DFT results

r²SCAN+rVV10 gives AgCuAl (C2/m) (+3% biaxial strain in the (001) plane) a D(E) averaged from about 0.2 eV below to about 0.2 eV above EF of 0.227 states/eV per atom.